Calculated properties

Pt(111) with one Pt atom 2.3 Å below the surface replaced by Sc by RPBE on rescaled rev-vdW-DF2 geometries (remark: the same calculation in rev-vdW-DF2 missed its lab check on pure metals) → substitution energy (Sc taken from solid Sc, Pt returned to solid Pt) -4.49 eV, segregation energy (from the like site 4.6 Å deep, negative if this site is favored) -0.38 eV
the gas-phase protolysis YCl3 + CH3CH(CH3)OH → Y(CH3CH(CH3)O)Cl2 + HCl by collision-limit rate theory on PBE0-D3(BJ)//ωB97X-D3(BJ) (remark: the same calculation in ωB97M-V missed its lab check on rates; no saddle was found, and the real rate may be far lower; the pair may be trapped as a complex) → log10 of an upper bound on the rate constant in cm³ molecule⁻¹ s⁻¹ (100 °C, high-pressure limit) -14.3, log10 of an upper bound on the rate constant in cm³ molecule⁻¹ s⁻¹ (200 °C, high-pressure limit) -13.4, log10 of an upper bound on the rate constant in cm³ molecule⁻¹ s⁻¹ (300 °C, high-pressure limit) -12.8, log10 of an upper bound on the rate constant in cm³ molecule⁻¹ s⁻¹ (400 °C, high-pressure limit) -12.4
AlSb [F-43m], C on Al's site, charge -1, no free-carrier scattering, 1e20 defects/cm³ by PBEsol (partly with r2SCAN force constants) + T-matrix and Boltzmann transport (remark: the same calculation in r2SCAN missed its lab check on dopants that give free carriers; from a small supercell, whose images affect the defect strongly) → mean phonon-defect scattering rate from the mass change alone (0.5 THz) 0.0013 ns⁻¹, mean phonon-defect scattering rate from the mass change alone (1 THz) 0.026 ns⁻¹, mean phonon-defect scattering rate from the mass change alone (1.5 THz) 0.35 ns⁻¹, mean phonon-defect scattering rate from the mass change alone (2 THz) 1.5 ns⁻¹, mean phonon-defect scattering rate from the mass change alone (3 THz) 0.80 ns⁻¹
O interstitial near the amorphous HfO2/amorphous In2O3 interface, a-In2O3 side, 6.8 Å from interface 1, nearest neighbors 1 In and 2 O (q = +2), 4 In (q = -2) by DFT-r2SCAN (remark: one site in one model; a metastable level in HSE06; the glass itself may hold the carrier; the defect moves or rebonds away from this site; its depth differs with its charge; the same calculation in HSE06 missed its lab check) → transition level above valence band of amorphous In2O3 (+2/+1) 0.89 eV
Si(100)-(2×1) surface with all dimers doubly occupied by F (one per dimer atom), one impact of a neutral 15 eV Ar atom, normal-incidence trajectory aimed 0.1 Å off the centre of the widest gap between topmost atoms, 1.89 Å from Si 1.2 Å below the top and 0.15 Å from Si 2.5 Å below the top, slab at 0 K by r2SCAN molecular dynamics (remark: one trajectory, not a mean) → greatest depth of the Ar (below the host's highest atom, negative above it) 1.17 Å, closest approach of the projectile to any F atom 2.72 Å, closest approach of the projectile to any Si atom 1.86 Å, greatest recoil energy of any of the slab's Si atoms 2.88 eV, greatest recoil energy of any of the slab's F atoms 0.32 eV
titanium(III) nitride [Fm-3m, no. 225], periodically ordered alloy containing 1 Nb_Ti per 8 Ti lattice sites, neutral Ti7NbN8 cell of symmetry Fm-3m, in tension along [100], other stresses relaxed by DFT-PBEsol → true tensile stress (at 15% tensile strain) 35.1 GPa, true tensile stress (at 17.5% tensile strain) 34.1 GPa
H-terminated Ge(001)-(2×1), reaction BCl3(g) + H* → BCl2* + HCl(g) (exchange with a surface group; the two bonds swap partners) at a surface Sn atom next to Ge, surface supercell of 2.56 nm² by ωB97M-V//r2SCAN+rVV10 with a CCSD(T) cluster correction (remark: not checked against measurements) → adsorption energy before reaction (negative if bound) -0.36 eV, reaction energy (from the separated reactants to the separated products) 0.49 eV, reaction energy (from the separated reactants to the adsorbed products, before desorption) 0.27 eV, desorption energy of the gaseous product 0.22 eV
amorphous InZnO_x (In/Zn = 1/3), O atom (bonded to 1 In and 3 Zn; to 1 In and 4 Zn without the defect; 2.77 Å from the defect) at an O vacancy holding one H (charge -1; as H on metal; the missing O was bonded to 1 In and 3 Zn; nearest metals In at 1.7 Å, Zn at 1.9 Å, Zn at 2.0 Å, Zn at 2.2 Å and Zn at 3.1 Å) by HSE06 on r2SCAN geometries (remark: such values missed their lab check; a learned potential made the glass; it may ionize in a larger cell; metals trap two of the electrons, and in HSE06 such forms are almost never as stable as charge +1) → quadrupole coupling C_Q of ¹⁷O 2.86 MHz